DFT results

| Crystal | Symmetry | Case | Functional | Remark | Result |
|---|---|---|---|---|---|
| clean AlN(10-10) surface | - | surface Al atom (bonded to 3 N, and to C of the adsorbate; 0.2 Å above the adsorbate-free surface's top heavy atom) beside reacted GaEt3 (split into C4H10Ga (on Al and N) and C2H5 (on Al)), coverage 1.08 per nm² | PBEsol ΔSCF on r2SCAN+rVV10 geometries | its lab check passed, but had no case like this; other products may be lower | Al 2p3/2 core-level shift with respect to the substrate line -0.59 eV |
| 3C-SiC | F-43m | iridium-for-silicon substitution (Ir_{Si}), 3C polytype, charge 0, spin 1/2, about Cs symmetry, nucleus: C with 4 Si at 1.88 to 1.89 Å, 4.77 Å from the atom with the most spin, mean of 2 alike, the 2nd highest in isotropic coupling's size of 4 such | r2SCAN on HSE06 geometries | probably depends on the cell's size; in a test radical the isotropic part was over 25% off the all-electron value | ¹³C Fermi contact term a 14.4 MHz; b(¹³C) (where A∥ = a + 2b) 0.78 MHz |
| a-In-Ga-O (cation ratio In:Ga = 1:5) | - | O atom (bonded to 3 Ga; 2.68 Å from the defect) at an O vacancy with two H 3.9 and 4.1 Å away (charge 0; as two H on metals; the missing O was bonded to 3 Ga; the metals nearest to the vacant site are Ga at 2.1 Å, Ga at 2.1 Å, Ga at 2.8 Å, Ga at 2.9 Å and Ga at 2.9 Å) | LAK on r2SCAN geometries | such values missed their lab check; a learned potential made the glass; includes a lasting rearrangement of the glass | ¹⁷O C_Q 5.58 MHz |
| IrH(CO)3 + Si2H6 → IrH(SiH3)2(CO)3 (gas phase, oxidative addition) | - | - | ωB97X-D3(BJ) | - | Hirshfeld charge at the Ir center of the product -0.04 e |
| V_O + H near the interface of a-HfO2 on a-SiO2 | - | 2.7 Å into the amorphous HfO2 from interface 1 | HISS | one site in one model; shallow levels aren't counted; the passivant doesn't stay bonded at the defect; a nearby site is lower; a lower state of another sort isn't counted; includes a wider rearrangement of the stack | lowest-formation-energy charge state with the Fermi level at the valence band edge of amorphous HfO2 3 e; thermodynamically stable charge state for E_F at the a-HfO2 CBM -1 e |
| Si vacancy with added 2 H near the interface of SiO2 on the polar faces of 4H-SiC | - | 0.7 Å into the 4H-SiC from interface 1, the Si face, (0001), of 4H-SiC against SiO2 | HSE06 hybrid DFT | one site in one model; the passivant doesn't stay bonded at the defect; the defect moves or rebonds away from this site; its depth differs with its charge; this method missed its lab check | isotropic C-13 hyperfine coupling of the atom with the most spin at charge state +3 96.0 MHz |
| HCOO on CO-precovered Ir(111) (3.9 CO/nm²) | - | 1.03 nm² cell | rev-vdW-DF2 | this method missed its lab check on clean surfaces | formation energy E_f with respect to gaseous H2O, CH4 and H2 1.24 eV; shift in adsorption energy vs. the clean surface (positive if weaker) 0.13 eV |
| beta-Ga2O3 | C2/m | rhodium-for-gallium substitution (Rh_{Ga}), on the Ga site with 6 O neighbours at a mean 2.00 Å, net spin 1 μB at charge +1 and 0 μB at charge 0 | HISS | such barriers missed their lab check, and real ones can be far lower | classical thermal barrier for electron capture from the 1D configuration-coordinate model, starting charge state +1 2.11 eV; Marcus electron-capture barrier, q = +1 2.20 eV |